First-principles data

Q: What does DFT (LDA) give for Zn3MgS2Te2 (R3m, no. 160)?
A: The electron effective mass m* is 0.13 mₑ.

Q: What does r2SCAN+rVV10 give for Pt4VMnHf2 (Cmmm, no. 65)?
A: The volume is 16.0 A^3/atom.

Task: estimate the SOGGA result for PbSn3S8 (P422, no. 89).
Answer: D(E) averaged from about 0.4 eV below to about 0.4 eV above EF 0.071 states/eV per atom

Q: What does DFT (PBEsol) give for Al4AsSb3 (Pmm2, no. 25)?
A: The electron effective mass m* is 0.16 mₑ.

Q: What does GFN1-xTB (tight binding) give for Al4InAs4Sb (I-4m2, no. 119)?
A: The volume is 23.2 A^3/atom.

Task: estimate the GW (G0W0@r2SCAN) result for Ba4Te3O (Pm-3m, no. 221).
Answer: computed VBM–CBM gap 1.48 eV

Q: What does DFT (PBEsol) give for RbAgS (P-6m2) (remark: doubtful: the gap is so narrow that the bands may be inverted)?
A: The reciprocal of the direction-averaged inverse hole effective mass is 0.349 mₑ.

Task: estimate the DFT (PBEsol) result for NiPtRuW (Pmmm, no. 47).
Answer: volume 13.5 A^3/atom